Computed values

* Ga2Sn4BiAs (I-4): GGA-PBEsol bulk modulus 44 GPa
* V4AgTe8 (I-4m2), Se substituting for Te (4-fold site), 1 in 16: PET-OMat-S (machine-learned potential) substitution energy E_sub -0.25 eV
* KBiSSe(11-20) slab (R3m), 8.3 Å film: r2SCAN+rVV10 electron affinity χ 2.43 eV
* Hf3Zr2S8Te2 (Cm), sheet, 2 layers: vdW-DF-C09 mean density of states in a window of roughly ±0.2 eV centred on E_F 0.114 states/eV per atom
* LiRuO3 (R-3c), Ca substituting for Li, 1 in 8: LDA (remark: doubtful: a missing or small moment may come from starting with too little spin, or none) mean density of states in a window of roughly ±0.4 eV centred on E_F 0.630 states/eV per atom
* Cd5S3Se2(0 1 0) slab (Cm), 4.2 Å film: HSE06@PBE electron affinity χ 3.61 eV
* VNiSi(1 0 0) slab (Pnma), 11.8 Å film: HSE06 calculated band gap 0.00 eV
* Mn2CoGe (P4/mmm), In substitutional on Ge (In_Ge), 1 in 8: GGA-PBEsol mean density of states in a window of roughly ±0.4 eV centred on E_F 0.950 states/eV per atom, spin polarisation of the electronic states near the Fermi level -5.44 %, total magnetic moment per cell 41.9 μB, largest atomic spin magnetic moment 2.322 μB
* VMn2As (Fm-3m): PBEsol+DMFT maximum PM-phase persistent d-shell moment 0.122 μB, largest unscreened (instantaneous) d-shell local moment 1.836 μB, quasi-particle mass in units of the bare band mass 1.292
* BaPtGa (P213), (001) surface, 13.6 Å film: PET-OMat-S (machine-learned potential) γ_surf 0.62 J m-2
* ZrIrCoZn (F-43m): r²SCAN unit-cell parameter a 6.173 Å, density 11.52 g/cm3, average nearest-neighbor distance 2.673 Å, minimum distance between any two atoms 2.673 Å
* Sr8AuAs5 (I-4), neutral Au antisite on the As site (Au_As) (site 1 of 2), 28-atom cell, from the pure elements: TM (remark: doubtful: it includes the strain energy of another functional's geometry) defect formation enthalpy ΔH_f 2.36 eV